With DFT (r2SCAN), we obtain for Cu2CdSnS2TeSe [P1] a mean Te–neighbor distance (4 nearest neighbors) of 2.680 Å. Calculations on HgGaBr4 [No. 2] (at 4.5 gigapascals) with HSE06+D3(BJ) yield a computed smallest direct gap of 3.367 eV. Calculations on Al5N2PAs2 [No. 160] with HSE03 yield a mean atomic volume of 17 Å³ per atom. With DFT-PBEsol, we obtain for SrAgIn [No. 44] a bulk modulus of 47 GPa. Calculations on CsRb2MgI5 [Immm] with DFT-PBEsol yield a mean atomic volume of 45 Å³ per atom. With DFT-PBEsol, we obtain for B2PAs [No. 115] (-3.6% strain along the [100] axis, no transverse cell relaxation) a computed smallest direct gap of 0.741 eV. With SG4, we obtain for Na2Li2BaP2 [No. 166] (remark: doubtful) a static dielectric constant κ of 18. With PET-OMat-S (machine-learned potential), we obtain for BaSrAgBi [No. 216] (at 4 gigapascals) a lowest q = 0 optical phonon frequency ν_opt (minus sign if imaginary) of 63.98 1/cm. Calculations on MgLaPt2Zn2 [No. 164] with SevenNet-0 (machine-learned potential) yield a VRH shear modulus G of 15.48 GPa, a Young's modulus E in the Hill approximation of 43.88 GPa, an elastic stiffness coefficient c11 of 133.5 GPa, an elastic stiffness coefficient c12 of 108.7 GPa, an elastic stiffness coefficient c13 of 60.23 GPa and an elastic stiffness coefficient c33 of 103.6 GPa. With DFT (r2SCAN), we obtain for SrCa2NAs [No. 123] a hole conductivity effective mass (directional harmonic mean) of 0.232 m_0. Calculations on Pd4Te [No. 114] with r2SCAN+SOC yield a DOS within ~0.4 eV of E_F of 0.449 states/eV per atom. With AM05, we obtain for Ca2FeWO6 [No. 225] (remark: doubtful: the cells may be in different spin or electronic states, so their differences needn't come from the stated change) a mean atomic volume of 11 Å³ per atom. With DFT (r2SCAN), we obtain for Mg2Zn2S3O [Cm] a mean S–neighbor distance (4 nearest neighbors) of 2.373 Å and a mean O–neighbor distance (4 nearest neighbors) of 2.066 Å. Calculations on Cd2SnGeP4 [No. 82] with DFT-PBEsol yield a lowest q = 0 optical phonon frequency ν_opt (minus sign if imaginary) of 57.89 1/cm. With CAM-B3LYP, we obtain for Na4H2O2BrCl [No. 6] (-3% strain along the [010] axis, no transverse cell relaxation) a lowest q = 0 optical phonon frequency ν_opt (minus sign if imaginary) of 68.94 1/cm. Calculations on Fe2Pd7 [No. 69] with r2SCAN+rVV10 yield a magnetic moment per atom of 1.0 μB per atom.